DFT results

We ran PW91 on the (100) surface of YAP (YAlO$_3$) (slab thickness = 5.3 Å) and found that its electron affinity χ is 2.33 eV.